DFT results

## InGaZnO4 (amorphous, quench rate = 3 K/ps), O atom (neighbours Zn at 1.99 Å (which has 4 O), Zn at 2.04 Å (4 O), Zn at 2.08 Å (5 O), In at 2.20 Å (6 O); 2.51 Å from the defect) at interstitial H (charge -1; as H on metal; nearest metals Zn at 1.6 Å, Zn at 1.9 Å, In at 2.5 Å, Zn at 2.7 Å and In at 2.8 Å)
LAK ΔSCF on r2SCAN geometries results
remark: not checked against measurements; a learned potential made the glass; usually not the lowest form at this charge; includes a lasting rearrangement of the glass; without the cell's charged background, about 0.2 eV higher per unit of positive charge
O 1s binding energy relative to the average for oxygen in the defect-free film: -0.62 eV

## amorphous Si3N4, surface groups: 4.3 NH2/nm² + 4.3 NH/nm², reaction [C2H2N3]* + MoCl5 → Cl* + [C2H2N3]MoCl4 at a full inhibitor layer of 1,2,4-triazole (bound by triazole + NH2* → C2H2N3* + NH3; 3.4 per nm²), lateral cell area 1.16 nm², under 10 Pa of gas
transition-state theory on rev-vdW-DF2//r2SCAN+rVV10 results
remark: not checked against measurements; from a constrained structure, not a true saddle; its edge-sharing tetrahedra may be unusually reactive; one patch of a glass that a learned potential made; the slab has a lower form; with estimated vibrations
log10 of the net rate per site in s⁻¹ at 250 °C, ignoring competing reactions: -12.3
log10 of the net rate per site in s⁻¹ at 400 °C, ignoring competing reactions: -10.0
log10 of the net rate per site in s⁻¹ at 550 °C, ignoring competing reactions: -8.6

## α-quartz silica, Mg_Si–H_i, total spin moment of 1 μB in the +2 charge state and 0 μB in the +1 charge state
HSE06 hybrid DFT results
remark: it has rearranged away from the named sites; the same atoms are lower as another defect; from an extrapolated curve; such values missed their lab check
lattice relaxation energy in charge state +2, starting from the relaxed structure of charge state +1: 1.29 eV
dimensionless Huang–Rhys coupling constant S for the defect relaxing in charge state +2 from its charge +1 geometry: 30

## loss of the cyclic CCHCHCHCH ligand from adsorbed Ru(cyclo-CCHCHCHCH) to the Ru(0001) surface, leaving Ru*
non-spin-polarized r2SCAN+rVV10//rev-vdW-DF2 in VASP results
remark: the same calculation in rev-vdW-DF2 missed its lab check; these minima needn't be the lowest
ETS − E_min, with min the local minimum just before the transition state: 0.896 eV
reverse barrier height measured from the first local minimum past the saddle point: 0.206 eV

## reaction Mo(C6H6)2* → Mo(cyclo[CCHCHCHCHCH])(C6H6)* + H* on Mo(110) precovered with 1.7 C6H6 per nm², supercell area of 1.75 nm²
RPBE//rev-vdW-DF2 results
remark: any barrier to entering the layer is left out
ETS − E(gas-phase reactant): 1.52 eV

## B4 zinc oxide, V_Zn center, q = -2
r2SCAN meta-GGA results
O Bader charge averaged over 3 atoms located 2.2 Å from the center of the defect: -1.24 e
net Bader charge of one oxygen atom located 2.3 Å from the centre of the defect: -1.26 e
Zn Bader charge averaged over 2 atoms located 3.1 Å from the center of the defect: 1.27 e
Zn Bader charge averaged over 10 atoms located 3.2 Å from the center of the defect: 1.27 e

## fluorinated (-111)-oriented surface of monoclinic-phase HfO2 with fluorine at 18.3 atoms per square nanometre, one impact of a neutral 5 eV Cl atom, incident along the normal, on a line that passes 1.14 Å from F 1.0 Å above the top and 1.30 Å from Hf 0.5 Å below the top, slab at 0 K
r2SCAN molecular dynamics results
remark: the total energy wasn't well conserved; one trajectory, not a mean
final KE of the retained atoms (t = 394 fs): 1.92 eV
ΔE_pot at end of run (394 fs): 1.56 eV
energy transferred to the surrounding solid, modelled by damping, over the full 394 fs trajectory: 1.54 eV